We ran LAK on r²SCAN geometries on an In atom (bonded to 5 O; 2.83 Å from the defect) at an O vacancy holding one H (charge -1; as H on metal; the missing O was bonded to 2 Ga and 2 Zn; nearest metals Zn at 1.3 Å, Zn at 1.6 Å, Ga at 2.3 Å, In at 2.8 Å and Ga at 3.2 Å) in a-InGaZnO4 (cooling rate 3 K/ps) (remark: such values missed their lab check, which had only other elements; a learned potential made the glass; it may ionize in a larger cell; metals trap two of the electrons, and in HSE06 such forms are almost never as stable as charge +1; the sign means little, as η is near 1) and found that its ¹¹⁵In quadrupolar coupling constant C_Q is -141 MHz.